DFT results

Crystal & Symmetry & Case & Functional & Remark & Result \\
\hline
monoclinic KZn(BH4)Cl2 & P2_1/m & holes & r2SCAN+SOC & The holes are so heavy that they may hop rather than move in bands, which the calculation assumes & Seebeck coefficient (1e+18 cm⁻³ doping, 600 K) 761 μV K⁻¹; Seebeck coefficient (1e+19 cm⁻³ doping, 600 K) 562 μV K⁻¹; Seebeck coefficient (1e+20 cm⁻³ doping, 600 K) 364 μV K⁻¹; Seebeck coefficient (1e+21 cm⁻³ doping, 600 K) 160 μV K⁻¹ \\
cubic LaMgPt4 & F-43m & - & PBEsol+SOC & - & plasma frequency ωp 3.7 eV; root mean square electron velocity on the Fermi surface 0.42 ×10⁶ m/s; electronic density of states N(EF) for both spin directions 0.56 per eV per atom; electron–phonon coupling constant λ 0.53; transport electron-phonon coupling constant 0.55; phonon energy ħω where cumulative λtr(ω) reaches λtr/2 7.6 meV \\
monoclinic SrGe2F6 & C2/m & - & r2SCAN+rVV10 & has imaginary modes & wavenumber of the most imaginary phonon mode -22 cm-1; ω_max 590 cm-1; highest zone-centre LO frequency 588 cm-1 \\
orthorhombic Ba2YInTe5 & Cmc2_1 & - & r2SCAN+rVV10 and r2SCAN & signs depend on the cell's orientation & piezoelectric stress constant (e15) 0.07 C/m2; piezoelectric stress constant (e24) 0.07 C/m2; piezoelectric stress constant (e31) 0.04 C/m2; piezoelectric stress constant (e32) 0.29 C/m2; piezoelectric stress constant (e33) 0.01 C/m2 \\
hexagonal La3CuSnS7 & P6_3 & - & r²SCAN & - & static k value 16 \\
orthorhombic SrV2O6 (strontium metavanadate) & C222 & holes & r2SCAN+SOC & The holes are so heavy that they may hop rather than move in bands, which the calculation assumes & Seebeck coefficient (1e+18 cm⁻³ doping, 600 K) 790 μV K⁻¹; Seebeck coefficient (1e+19 cm⁻³ doping, 600 K) 591 μV K⁻¹; Seebeck coefficient (1e+20 cm⁻³ doping, 600 K) 393 μV K⁻¹; Seebeck coefficient (1e+21 cm⁻³ doping, 600 K) 199 μV K⁻¹ \\
monoclinic LuBiO4 & C2/c & - & r²SCAN & - & main Raman peak position 636 cm-1; strongest Raman peak area as % of total spectral area 50; Raman efficiency (strongest line) 8300 ×10⁻⁹ per cm per sr; total Raman efficiency S_tot 17000 ×10⁻⁹ per cm per sr; mean ε∞ 5.92 \\
cubic MgSi23 & Pm-3n & - & r²SCAN & - & one-dimensional rms displacement of Mg atoms at 298 K 0.207 Å; one-dimensional rms displacement of Si atoms at 298 K 0.080 Å \\
monoclinic Bi3AsSe3 & P2_1/m & electrons & HSE06+SOC & - & (PF/τ)_max (300 K, abs(S) ≥ 100 μV/K) 8.7 ×10¹⁰ W/(m K² s); (PF/τ)_max (600 K, abs(S) ≥ 100 μV/K) 26 ×10¹⁰ W/(m K² s) \\
wolframite-type magnesium molybdate & - & - & r²SCAN & - & dimensionless Fröhlich coupling strength for electrons 3.02; electron polaron stabilization energy 245 meV; electron polaron effective mass 3.9 m0; average ħω_LO 78 meV \\
Ni3PtO2(BO3)2 & C2/m & at 300 K & r2SCAN+U & - & phonon frequency below which 50% of the heat is carried 80 cm-1; phonon frequency below which 90% of the heat is carried 177 cm-1 \\
monoclinic LaYS3 (lanthanum yttrium sulfide) & P2_1/m & - & r²SCAN & - & La rms displacement from equilibrium along a, ⟨u_a²⟩^(1/2), at 298 K 0.095 Å; b-axis RMS displacement of La at 298 K 0.075 Å; root-mean-square displacement of lanthanum along the c axis at 298 K 0.086 Å; Y rms displacement from equilibrium along a, ⟨u_a²⟩^(1/2), at 298 K 0.087 Å; b-axis RMS displacement of Y at 298 K 0.080 Å; root-mean-square displacement of yttrium along the c axis at 298 K 0.089 Å \\
monoclinic Sr2Cu2S3 & C2/m & holes & r2SCAN+SOC & The undoped crystal's own electrons and holes change the coefficient by 10 μV/K or more up to 10¹⁸ per cm³ at 900 K, and the second set's often at heavier doping and lower temperature too. Those values hang on the gap, and on giving electrons and holes the same relaxation time. r2SCAN usually makes a gap too narrow. HSE06 gives these bands a gap of 1.84 eV & Seebeck coefficient (1e+18 cm⁻³ doping, 300 K) 601 μV K⁻¹; Seebeck coefficient (1e+19 cm⁻³ doping, 300 K) 405 μV K⁻¹; Seebeck coefficient (1e+20 cm⁻³ doping, 300 K) 221 μV K⁻¹; Seebeck coefficient (1e+21 cm⁻³ doping, 300 K) 89 μV K⁻¹ \\
tetragonal BaMn2AsP & I4mm & calculated at 300 K & r²SCAN & - & phonon frequency below which 50% of the heat is carried 60 cm-1; phonon frequency below which 90% of the heat is carried 151 cm-1 \\
orthorhombic Na2S5 (disodium pentasulfide) & Pnma & electrons & HSE06+SOC & - & Seebeck coefficient (1e+18 cm⁻³ doping, 300 K) -650 μV K⁻¹; Seebeck coefficient (1e+19 cm⁻³ doping, 300 K) -452 μV K⁻¹; Seebeck coefficient (1e+20 cm⁻³ doping, 300 K) -260 μV K⁻¹; Seebeck coefficient (1e+21 cm⁻³ doping, 300 K) -96 μV K⁻¹ \\
double perovskite Sr2MnUO6 & - & - & r2SCAN+U & - & Sr phonon band center 130 cm-1; Mn phonon band center 191 cm-1; U phonon band center 171 cm-1; O phonon band center 354 cm-1 \\
tetragonal AgCu2MnS4 & I-42m & - & r²SCAN & - & Ag phonon band center 76 cm-1; Cu phonon band center 129 cm-1; Mn phonon band center 204 cm-1; S phonon band center 239 cm-1 \\
arsenopyrite-type RuSbTe & P21/c & - & r²SCAN & - & ω_max 274 cm-1; highest zone-centre LO frequency 274 cm-1; mean vibrational frequency 166 cm-1; Debye temperature from the first moment of the phonon density of states 318 K; largest phonon DOS gap 0 cm-1; E_ZPE 30.8 meV/atom \\
HfNi4P2 & P42/mnm & - & r²SCAN & without LO-TO splitting & highest phonon wavenumber at q = 0 (without LO–TO splitting) 396 cm-1 \\
Mg4TeSe3 & R3m & - & r2SCAN+rVV10 & without LO-TO splitting & highest phonon wavenumber at q = 0 (without LO–TO splitting) 331 cm-1 \\
cubic Cu2O (red copper oxide) & Fd-3m & - & r²SCAN & has imaginary modes & wavenumber of the most imaginary phonon mode -27 cm-1; ω_max 699 cm-1; highest zone-centre LO frequency 699 cm-1 \\
orthorhombic CuMg14AlO16 & Pmmm & calculated at 600 K & r²SCAN & - & lattice contribution to the thermal conductivity parallel to a 7.6 W/(m·K); lattice contribution to the b-axis thermal conductivity 4.9 W/(m·K); c-axis lattice thermal conductivity 5.3 W/(m·K) \\
monoclinic Co2TeO3 & C2/c & calculated at 600 K & r2SCAN+U & - & lattice contribution to the thermal conductivity parallel to a 3.9 W/(m·K); lattice contribution to the b-axis thermal conductivity 1.4 W/(m·K); c-axis lattice thermal conductivity 2.5 W/(m·K) \\
orthorhombic Mg3WN4 & Pmn2_1 & - & r²SCAN & - & frequency of the strongest IR mode 719 cm-1; band strength A of the most intense IR absorption 1785 km/mol; infrared intensity sum 7505 km/mol; highest polar longitudinal optical phonon frequency 917 cm-1 \\
monoclinic NiV2O6 (nickel(II) metavanadate) & C2/c & calculated at 600 K & r2SCAN+U & - & median mean free path of heat carriers 1.9 nm; median vg of heat-carrying phonons 2.8 km/s; median lifetime of the phonons responsible for heat conduction 0.79 ps \\
monoclinic SrCaLaBiO6 & Pc & calculated at 300 K & r²SCAN & - & median mean free path of heat carriers 41 nm; median vg of heat-carrying phonons 2.8 km/s; median lifetime of the phonons responsible for heat conduction 12 ps \\
HoScO3 & Pnma & - & r²SCAN & - & Ho phonon band center 128 cm-1; Sc phonon band center 306 cm-1; O phonon band center 414 cm-1 \\
La2Cu2O2SeS & P4mm & electrons & r2SCAN+SOC & - & Seebeck coefficient (1e+18 cm⁻³ doping, 600 K) -560 μV K⁻¹; Seebeck coefficient (1e+19 cm⁻³ doping, 600 K) -363 μV K⁻¹; Seebeck coefficient (1e+20 cm⁻³ doping, 600 K) -173 μV K⁻¹; Seebeck coefficient (1e+21 cm⁻³ doping, 600 K) -64 μV K⁻¹ \\
triclinic ZnIn2Te2S2 & P1 & - & r2SCAN and r2SCAN+rVV10 & signs depend on the cell's orientation & r63 Pockels coefficient -4.84 pm/V; r52 Pockels coefficient -4.32 pm/V; r41 Pockels coefficient -4.18 pm/V; r43 Pockels coefficient 1.70 pm/V; r32 Pockels coefficient 1.47 pm/V; r33 Pockels coefficient 1.46 pm/V \\
orthorhombic BaSm2O4 & Pnma & calculated at 300 K & r²SCAN & - & lattice contribution to the thermal conductivity along a within one grain of size 100 nm 2.0 W/(m·K); phonon thermal conductivity in the b direction inside one 100 nm grain 4.8 W/(m·K); grain-interior phonon thermal conductivity parallel to c at 100 nm grain size 1.8 W/(m·K) \\
CaTiN2 & Pmmn & - & r²SCAN & - & N rms displacement from equilibrium along a, ⟨u_a²⟩^(1/2), at 298 K 0.088 Å; b-axis RMS displacement of N at 298 K 0.083 Å; root-mean-square displacement of nitrogen along the c axis at 298 K 0.091 Å \\
orthorhombic Ba2CuAu & Pmc2_1 & - & r²SCAN & - & superconducting Tc (mu* = 0.10) 0.13 K; superconducting Tc (mu* = 0.16) 0.00 K \\